Calculated properties

Q: What does optB88-vdW give for chalcopyrite CdSnP2 (I-42d)?
A: The bulk modulus B0 is 56 GPa.

Q: What does SOGGA11 give for MoVC (#156)?
A: The bulk modulus B0 is 223 GPa.

Q: What does DFT (PBEsol) give for Ni3Co2 (#139) (remark: doubtful: it relaxed to a cell whose proportions differ from the given one's by over 8%)?
A: The bulk modulus B0 is 236 GPa.

Task: estimate the PET-OMat-S (machine-learned potential) result for GaIn3Te3Se (#8).
Answer: bulk modulus B0 18 GPa

Q: What does PET-MAD-S 1.6 (machine-learned potential) give for Hf4AuZnN2 (P-6m2)?
A: The bulk modulus B0 is 148 GPa.

Task: estimate the hybrid DFT (HSE06) result for MgBa (#51).
Answer: bulk modulus B0 16 GPa

Q: What does MACE-MPA-0 (machine-learned potential) give for SnPbZn2Rb4 (#38)?
A: The bulk modulus B0 is 10 GPa.

Q: What does PET-MAD-S 1.6 (machine-learned potential) give for MgZn2HgSTe3 (Amm2)?
A: The bulk modulus B0 is 44 GPa.

Task: estimate the DFT (r2SCAN) result for chalcopyrite SnCdSb2.
Answer: bulk modulus B0 43 GPa

Q: What does DFT (PBEsol) give for HfCs2Cl4Br2 (#12)?
A: The bulk modulus B0 is 12 GPa.

Task: estimate the EAM (force field) result for Co3NiCu3 (I4mm).
Answer: bulk modulus B0 144 GPa

Q: What does DFT (PBEsol) give for In2Mg3Ca3 (#189)?
A: The bulk modulus B0 is 32 GPa.

Q: What does PET-OMAD-S (machine-learned potential) give for AuScBa (#129)?
A: The bulk modulus B0 is 40 GPa.

Q: What does DFT (PBEsol) give for Co3Fe2Ge (#164)?
A: The bulk modulus B0 is 212 GPa.

Q: What does MEAM (force field) give for Co5Ti (#65) (remark: doubtful: it relaxed to a cell whose proportions differ from the given one's by over 8%)?
A: The bulk modulus B0 is 193 GPa.

Q: What does DFT (r2SCAN) give for La2C2N4ClF (#6)?
A: The bulk modulus B0 is 81 GPa.